Calculated properties

| compound | space group | system | functional | result |
|---|---|---|---|---|
| Sn₃Ge₅ (tin germanide) | Cm | - | PET-OMat-S (machine-learned potential) | average volume per atom 28.7 Å^3/atom |
| CuCo₄AlSe₈ (copper cobalt aluminum selenide) | F4̄3m | -0.5% axial strain in the [111] direction | DFT-PBE | a 10.13 Å; mass per unit volume 6.122 g/cm^3; mean nearest-neighbour (NN) spacing 2.393 Å; d_min(Co–first shell) 2.362 Å; d_max from Co to its first coordination shell 2.436 Å; average lateral strain 0.134 % |
| CoP₄ (cobalt phosphide) | Immm | - | DFT (LDA) | average volume per atom 14.0 Å^3/atom |
| CdZnSe2 | P3m1 | -3% uniaxial strain along [1-100], other dimensions held | PET-OMat-S (machine-learned potential) | elastic strain energy 5.503 meV/atom; uniaxial tensile stress (negative in compression) -2.250 GPa |
| PbTiO3 | R3m | +1% uniaxial strain along [0001] | MACE-MPA-0 (machine-learned potential) | elastic strain energy 0.652 meV/atom; uniaxial tensile stress (negative in compression) 1.597 GPa |
| N₂SiZn | P3m1 | [112̄0]–[11̄00] shear strain: +1.5% | DFT-PBE | calculated Eg 0.58 eV |
| In3GaAl2N6 | Cm | -3% uniaxial strain along [100] | HSE06@PBE | calculated minimum vertical band gap 1.737 eV |
| CSi₃ | Pmn2₁ | - | r²SCAN+rVV10 | DOS within ~0.2 eV of EF 0.093 states/eV per atom |